Simulation summary

crystal	space group	functional	result	experiment
AgHg2GaTe4	I-4, no. 82	Boltzmann equation in r²SCAN+rVV10	proportion of κL due to wave-like phonon tunnelling at room temperature (Boltzmann equation, r2SCAN) 14.10 %; mean ratio of phonon line width to phonon frequency at room temperature (DFT-BTE, r2SCAN) 6.06 %	-
Ga3SiCN3	Pm, no. 6	Boltzmann equation in r²SCAN	proportion of κL due to wave-like phonon tunnelling at room temperature (Boltzmann equation, r2SCAN) 0.06 %; lattice thermal conductivity anisotropy ratio κ_max/κ_min at room temperature (BTE, r2SCAN) 1.26; lowest directional κL at room temperature (r2SCAN, phonon BTE) 120.88 W m⁻¹ K⁻¹; mean relative phonon linewidth at room temperature (r2SCAN) 0.3 %; r2SCAN direction-averaged lattice thermal conductivity κL at room temperature 133.26 W m⁻¹ K⁻¹	-
ZrSnO4	Pca21	Boltzmann equation in r²SCAN	proportion of κL due to wave-like phonon tunnelling at room temperature (Boltzmann equation, r2SCAN) 6.09 %; lattice thermal conductivity anisotropy ratio κ_max/κ_min at room temperature (BTE, r2SCAN) 1.32; lowest directional κL at room temperature (r2SCAN, phonon BTE) 7.74 W m⁻¹ K⁻¹; mean ratio of phonon line width to phonon frequency at room temperature (DFT-BTE, r2SCAN) 1.33 %; r2SCAN direction-averaged lattice thermal conductivity κL at room temperature 9.3 W m⁻¹ K⁻¹	-
6H-AlAs	P6_3mc, no. 186	Boltzmann equation in r²SCAN	proportion of κL due to wave-like phonon tunnelling at room temperature (Boltzmann equation, r2SCAN) 0.25 %; lattice thermal conductivity anisotropy ratio κ_max/κ_min at room temperature (BTE, r2SCAN) 1.51; lowest directional κL at room temperature (r2SCAN, phonon BTE) 53.74 W m⁻¹ K⁻¹; mean ratio of phonon line width to phonon frequency at room temperature (DFT-BTE, r2SCAN) 0.27 %; r2SCAN direction-averaged lattice thermal conductivity κL at room temperature 71.9 W m⁻¹ K⁻¹	AlAs (F-43m): thermal conductivity = 80 W/(m K) (300 K)
Cs2LiBiO3	P21/m	Boltzmann equation in r²SCAN	proportion of κL due to wave-like phonon tunnelling at room temperature (Boltzmann equation, r2SCAN) 19.00 %; lattice thermal conductivity anisotropy ratio κ_max/κ_min at room temperature (BTE, r2SCAN) 2.20; lowest directional κL at room temperature (r2SCAN, phonon BTE) 0.53 W m⁻¹ K⁻¹; mean ratio of phonon line width to phonon frequency at room temperature (DFT-BTE, r2SCAN) 5.80 %; r2SCAN direction-averaged lattice thermal conductivity κL at room temperature 0.78 W m⁻¹ K⁻¹	-
CoGa2S4	I-4, no. 82	Boltzmann equation in r²SCAN	proportion of κL due to wave-like phonon tunnelling at room temperature (Boltzmann equation, r2SCAN) 0.34 %; mean ratio of phonon line width to phonon frequency at room temperature (DFT-BTE, r2SCAN) 0.60 %	-
CdSb2	P2_1/c, no. 14	Boltzmann equation in r²SCAN+rVV10	proportion of κL due to wave-like phonon tunnelling at room temperature (Boltzmann equation, r2SCAN) 4.00 %; lattice thermal conductivity anisotropy ratio κ_max/κ_min at room temperature (BTE, r2SCAN) 1.49; lowest directional κL at room temperature (r2SCAN, phonon BTE) 2.17 W m⁻¹ K⁻¹; mean ratio of phonon line width to phonon frequency at room temperature (DFT-BTE, r2SCAN) 2.00 %; isotropic average of the lattice thermal conductivity tensor at room temperature (Boltzmann transport, r2SCAN meta-GGA) 2.60 W m⁻¹ K⁻¹	-
ScSbSe3	R3m, no. 160	Boltzmann equation in r²SCAN+rVV10	proportion of κL due to wave-like phonon tunnelling at room temperature (Boltzmann equation, r2SCAN) 3.80 %; lattice thermal conductivity anisotropy ratio κ_max/κ_min at room temperature (BTE, r2SCAN) 2.91; lattice thermal conductivity along the least conductive direction at room temperature (dispersion-corrected r2SCAN) 1.35 W m⁻¹ K⁻¹; average frequency-normalised phonon broadening at room temperature from r2SCAN including dispersion interactions 2.6 %; isotropic average of the lattice thermal conductivity tensor at room temperature (Boltzmann transport, r2SCAN meta-GGA) 3.07 W m⁻¹ K⁻¹	-
YPS	Pnma	Boltzmann equation in r²SCAN	proportion of κL due to wave-like phonon tunnelling at room temperature (Boltzmann equation, r2SCAN) 3.43 %; lattice thermal conductivity anisotropy ratio κ_max/κ_min at room temperature (BTE, r2SCAN) 2.40; lowest directional κL at room temperature (r2SCAN, phonon BTE) 3.63 W m⁻¹ K⁻¹; mean ratio of phonon line width to phonon frequency at room temperature (DFT-BTE, r2SCAN) 0.93 %; isotropic average of the lattice thermal conductivity tensor at room temperature (Boltzmann transport, r2SCAN meta-GGA) 6.47 W m⁻¹ K⁻¹	-
Co3AlO6	Pc	Boltzmann equation in r²SCAN	proportion of κL due to wave-like phonon tunnelling at room temperature (Boltzmann equation, r2SCAN) 0.36 %; lattice thermal conductivity anisotropy ratio κ_max/κ_min at room temperature (BTE, r2SCAN) 1.26; lowest directional κL at room temperature (r2SCAN, phonon BTE) 54.41 W m⁻¹ K⁻¹; mean ratio of phonon line width to phonon frequency at room temperature (DFT-BTE, r2SCAN) 0.33 %; isotropic average of the lattice thermal conductivity tensor at room temperature (Boltzmann transport, r2SCAN meta-GGA) 61.78 W m⁻¹ K⁻¹; direction-averaged κL (r2SCAN, 300 K, 20 nm grains) 11.2 W m⁻¹ K⁻¹	-
Ga2AlN3	Cmc2_1, no. 36	Boltzmann equation in r²SCAN	proportion of κL due to wave-like phonon tunnelling at room temperature (Boltzmann equation, r2SCAN) 0.10 %; lattice thermal conductivity anisotropy ratio κ_max/κ_min at room temperature (BTE, r2SCAN) 1.09; lowest directional κL at room temperature (r2SCAN, phonon BTE) 113.69 W m⁻¹ K⁻¹; mean ratio of phonon line width to phonon frequency at room temperature (DFT-BTE, r2SCAN) 0.32 %; r2SCAN direction-averaged lattice thermal conductivity κL at room temperature 119.6 W m⁻¹ K⁻¹	-
Cs3KRe2N6	C2/m, no. 12	Boltzmann equation in r²SCAN	proportion of κL due to wave-like phonon tunnelling at room temperature (Boltzmann equation, r2SCAN) 14.35 %; lattice thermal conductivity anisotropy ratio κ_max/κ_min at room temperature (BTE, r2SCAN) 3.05; lowest directional κL at room temperature (r2SCAN, phonon BTE) 0.64 W m⁻¹ K⁻¹; mean ratio of phonon line width to phonon frequency at room temperature (DFT-BTE, r2SCAN) 3.27 %; r2SCAN direction-averaged lattice thermal conductivity κL at room temperature 1.11 W m⁻¹ K⁻¹	-
IrBO3	P6322	Boltzmann equation in r²SCAN	proportion of κL due to wave-like phonon tunnelling at room temperature (Boltzmann equation, r2SCAN) 0.21 %; lattice thermal conductivity anisotropy ratio κ_max/κ_min at room temperature (BTE, r2SCAN) 1.14; lattice thermal conductivity along the least conductive direction at room temperature (r2SCAN) 47.9 W m⁻¹ K⁻¹; mean ratio of phonon line width to phonon frequency at room temperature (DFT-BTE, r2SCAN) 0.51 %; isotropic average of the lattice thermal conductivity tensor at room temperature (Boltzmann transport, r2SCAN meta-GGA) 50.05 W m⁻¹ K⁻¹	-
Sr2Ga2O5	Pbca, no. 61	Boltzmann equation in r²SCAN	proportion of κL due to wave-like phonon tunnelling at room temperature (Boltzmann equation, r2SCAN) 24.35 %; mean ratio of phonon line width to phonon frequency at room temperature (DFT-BTE, r2SCAN) 3.19 %	-
Ag2CdGeTe4	Pc	Boltzmann equation in r²SCAN	proportion of κL due to wave-like phonon tunnelling at room temperature (Boltzmann equation, r2SCAN) 11.50 %; lattice thermal conductivity anisotropy ratio κ_max/κ_min at room temperature (BTE, r2SCAN) 1.20; lowest directional κL at room temperature (r2SCAN, phonon BTE) 0.78 W m⁻¹ K⁻¹; mean ratio of phonon line width to phonon frequency at room temperature (DFT-BTE, r2SCAN) 5.35 %; isotropic average of the lattice thermal conductivity tensor at room temperature (Boltzmann transport, r2SCAN meta-GGA) 0.86 W m⁻¹ K⁻¹	-
PmCu2BS4	Ama2	Boltzmann equation in r²SCAN	proportion of κL due to wave-like phonon tunnelling at room temperature (Boltzmann equation, r2SCAN) 32.10 %; lattice thermal conductivity anisotropy ratio κ_max/κ_min at room temperature (BTE, r2SCAN) 1.10; lowest directional κL at room temperature (r2SCAN, phonon BTE) 0.89 W m⁻¹ K⁻¹; mean relative phonon linewidth at room temperature (r2SCAN) 7.1 %; r2SCAN direction-averaged lattice thermal conductivity κL at room temperature 0.93 W m⁻¹ K⁻¹	-
Mn2Ga2S5	P-3m1	Boltzmann equation in r²SCAN+rVV10	proportion of κL due to wave-like phonon tunnelling at room temperature (Boltzmann equation, r2SCAN) 3.21 %; average frequency-normalised phonon broadening at room temperature from r2SCAN including dispersion interactions 3.4 %	-
zinc-blende InAs	-	Boltzmann equation in r²SCAN+rVV10	proportion of κL due to wave-like phonon tunnelling at room temperature (Boltzmann equation, r2SCAN) 1.00 %; lattice thermal conductivity anisotropy ratio κ_max/κ_min at room temperature (BTE, r2SCAN) 1.00; lowest directional κL at room temperature (r2SCAN, phonon BTE) 26.85 W m⁻¹ K⁻¹; mean ratio of phonon line width to phonon frequency at room temperature (DFT-BTE, r2SCAN) 1.00 %; direction-averaged lattice thermal conductivity κL at room temperature from dispersion-corrected r2SCAN 26.9 W m⁻¹ K⁻¹	thermal conductivity = 0.26 W/(cm K) (300 K)
MgHg3As16	P-1, no. 2	Boltzmann equation in r²SCAN	proportion of κL due to wave-like phonon tunnelling at room temperature (Boltzmann equation, r2SCAN) 25.15 %; lattice thermal conductivity anisotropy ratio κ_max/κ_min at room temperature (BTE, r2SCAN) 1.36; lowest directional κL at room temperature (r2SCAN, phonon BTE) 0.47 W m⁻¹ K⁻¹; mean ratio of phonon line width to phonon frequency at room temperature (DFT-BTE, r2SCAN) 3.20 %; isotropic average of the lattice thermal conductivity tensor at room temperature (Boltzmann transport, r2SCAN meta-GGA) 0.56 W m⁻¹ K⁻¹	-
W2TeSeS2	Cm, no. 8	Boltzmann equation in r²SCAN+rVV10	proportion of κL due to wave-like phonon tunnelling at room temperature (Boltzmann equation, r2SCAN) 0.16 %; lattice thermal conductivity anisotropy ratio κ_max/κ_min at room temperature (BTE, r2SCAN) 19.73; lowest directional κL at room temperature (r2SCAN, phonon BTE) 2.32 W m⁻¹ K⁻¹; mean ratio of phonon line width to phonon frequency at room temperature (DFT-BTE, r2SCAN) 0.21 %; direction-averaged lattice thermal conductivity κL at room temperature from dispersion-corrected r2SCAN 29.5 W m⁻¹ K⁻¹	-
GdTa7O19	P-6c2, no. 188	Boltzmann equation in r²SCAN	proportion of κL due to wave-like phonon tunnelling at room temperature (Boltzmann equation, r2SCAN) 29.77 %; mean ratio of phonon line width to phonon frequency at room temperature (DFT-BTE, r2SCAN) 5.02 %	-
HgCd2ZnSb4	Pc, no. 7	Boltzmann equation in r²SCAN	proportion of κL due to wave-like phonon tunnelling at room temperature (Boltzmann equation, r2SCAN) 37.33 %; lattice thermal conductivity anisotropy ratio κ_max/κ_min at room temperature (BTE, r2SCAN) 1.32; lowest directional κL at room temperature (r2SCAN, phonon BTE) 0.31 W m⁻¹ K⁻¹; mean ratio of phonon line width to phonon frequency at room temperature (DFT-BTE, r2SCAN) 6.81 %; isotropic average of the lattice thermal conductivity tensor at room temperature (Boltzmann transport, r2SCAN meta-GGA) 0.38 W m⁻¹ K⁻¹	-
VS3	P2_1/m, no. 11	Boltzmann equation in r²SCAN+rVV10	proportion of κL due to wave-like phonon tunnelling at room temperature (Boltzmann equation, r2SCAN) 2.00 %; mean ratio of phonon line width to phonon frequency at room temperature (DFT-BTE, r2SCAN) 2.00 %	-
Ba2Y2O5	C2/m, no. 12	Boltzmann equation in r²SCAN	proportion of κL due to wave-like phonon tunnelling at room temperature (Boltzmann equation, r2SCAN) 7.06 %; lattice thermal conductivity anisotropy ratio κ_max/κ_min at room temperature (BTE, r2SCAN) 1.49; lowest directional κL at room temperature (r2SCAN, phonon BTE) 3.59 W m⁻¹ K⁻¹; mean ratio of phonon line width to phonon frequency at room temperature (DFT-BTE, r2SCAN) 3.04 %; r2SCAN direction-averaged lattice thermal conductivity κL at room temperature 4.7 W m⁻¹ K⁻¹	-